DFT results

At the HSE06+BSE level, cristobalite-type PNO in I2_12_12_1, no. 24 (-2% biaxial strain in the (010) plane) shows a binding energy Eb of the lowest-energy direct exciton of 0.975 eV, a first bright exciton energy EX of 6.187 eV and a n at 589 nm including e–h interaction of 1.885.